compound & system & theory & P-Ge distance at the transition state (a bond that the reaction forms) [Å] & H-Ge distance at the transition state (a bond that the reaction forms) [Å] & P-H distance at the transition state (a bond that the reaction breaks) [Å] & lower bound on the transition state's imaginary frequency [cm-1] \\
\hline
clean germanium (001) surface with a 2×1 reconstruction & reaction PH3(g) → PH2* + H* (dissociative adsorption) at the two atoms of one dimer (bare Ge and bare Ge), periodic surface cell, 2.56 nm² & r2SCAN+rVV10 & 2.36 & 1.94 & 1.64 & 885 \\